Q: What does HSE06 give for ordered CoNiGe₀.₅Si₀.₅ (P4mm, #99)?
A: The net magnetic moment μ is 0.55 μB per atom.

Q: What does HSE06 give for Mn₂PtPd (P4/mmm, #123) (remark: not the ground state)?
A: The net magnetic moment μ is 2.34 μB per atom.

Task: estimate the AM05 result for Co₂AgAl (P3m1, #156) (uniaxial ε_[11̄00] = +2%, ε⊥ = 0).
Answer: net magnetic moment μ 0.81 μB per atom

Task: estimate the r²SCAN result for LiFeF6 (R-3) (on the lattice of LiOsF6).
Answer: net magnetic moment μ 0.38 μB per atom

Q: What does HSE06 give for LaGd3Y4Bi4 (C2/m)?
A: The net magnetic moment μ is 2.21 μB per atom.

Q: What does rVV10 give for MnSeTe (P3m1, #156)?
A: The net magnetic moment μ is 1.01 μB per atom.

Q: What does r2SCAN+rVV10 give for TaCoCu₄ (F4̄3m, #216) (at the lattice parameters of TaIrCu₄) (remark: doubtful: the cells may be in different spin or electronic states, so their differences needn't come from the stated change)?
A: The net magnetic moment μ is 0.12 μB per atom.

Task: estimate the PBEsol result for FePtSi₂ (P4/mmm, #123).
Answer: net magnetic moment μ 0.34 μB per atom

Task: estimate the PBEsol result for K3CrMo2O6 (C2/m) (remark: not the ground state).
Answer: net magnetic moment μ 0.25 μB per atom

Q: What does HSE06 give for BaEuRu2Ir2Ge4 (C222)?
A: The net magnetic moment μ is 0.70 μB per atom.

Q: What does GAM give for Fe₂Co₃Pd (P4mm, #99) (at the lattice parameters of Fe₂Co₃Ni)?
A: The net magnetic moment μ is 1.89 μB per atom.

Task: estimate the WC result for TiSn (P6/mmm, #191).
Answer: net magnetic moment μ 0.07 μB per atom

Task: estimate the r2SCAN+rVV10 result for CrCdGaF6 (P312).
Answer: net magnetic moment μ 0.33 μB per atom

Task: estimate the r2SCAN0 result for Cu₂CrInO₄ (C2/m, #12) (remark: not the ground state).
Answer: net magnetic moment μ 0.00 μB per atom

Q: What does r²SCAN give for LaRh2NiB (P4/mmm) (on the lattice of ScRh2NiB)?
A: The net magnetic moment μ is 0.00 μB per atom.

Q: What does r2SCAN+SOC give for oxygen (P4₂/mnm, #136) (at 4.5 GPa)?
A: The net magnetic moment μ is 1.00 μB per atom.

Q: What does LDA give for Sr₂RuAlO₆ (Fm3̄m, #225) ((001) plane strained biaxially by +1.5%, remaining dimensions unchanged) (remark: not the ground state)?
A: The net magnetic moment μ is 0.18 μB per atom.

Q: What does r²SCAN give for Mn₃PtC (P4̄m2, #115) (at the lattice parameters of Mn₃PtN)?
A: The net magnetic moment μ is 0.00 μB per atom.

Q: What does SOGGA give for Li3Ru (P63/mmc) (on the lattice of Mg3Ru)?
A: The net magnetic moment μ is 0.29 μB per atom.

Task: estimate the r2SCAN+SOC result for Co₂AlSi (Fm3̄m, #225) ((110) plane strained biaxially by -0.8%).
Answer: net magnetic moment μ 0.31 μB per atom

Task: estimate the r2SCAN50 result for ordered Cs₁.₅Rb₀.₅NiO₂ (Amm2, #38).
Answer: net magnetic moment μ 0.40 μB per atom

Q: What does HSE06 give for Dy₂Ni₂Te (P6̄m2, #187)?
A: The net magnetic moment μ is 2.29 μB per atom.

Task: estimate the PBEsol result for Pb2FeO2F2 (I4/mmm).
Answer: net magnetic moment μ 0.45 μB per atom

Q: What does PBEsol give for CaFe2HfO6 (R3) (remark: not the ground state)?
A: The net magnetic moment μ is 0.60 μB per atom.

Q: What does PBEsol give for LaPdNi₄ (Cmmm, #65)?
A: The net magnetic moment μ is 0.18 μB per atom.

Task: estimate the r²SCAN result for SrCuO₆I (P312, #149) (uniaxially strained by -0.75% along [11̄00]) (remark: doubtful: two programs disagree under PBEsol).
Answer: net magnetic moment μ 0.22 μB per atom

Q: What does r2SCAN+rVV10 give for MnBeZn₂O₄ (I4̄2m, #121)?
A: The net magnetic moment μ is 0.62 μB per atom.

Task: estimate the HSE06 result for Fe₃N₂ (I4/mmm, #139) (remark: not the ground state).
Answer: net magnetic moment μ 0.00 μB per atom

Task: estimate the PBEsol result for TiCu₂Ni₂ (I4/mmm, #139).
Answer: net magnetic moment μ 0.03 μB per atom

Task: estimate the HSE12s result for TaTiNi₂Ge₄ (P4mm, #99) (at 10 GPa).
Answer: net magnetic moment μ 0.24 μB per atom

Task: estimate the PBEsol result for Mn2CoB2 (Cmmm).
Answer: net magnetic moment μ 0.96 μB per atom

Q: What does r2SCAN+rVV10 give for Sr2MnO3 (Immm) (-1% uniaxial strain along [010])?
A: The net magnetic moment μ is 0.58 μB per atom.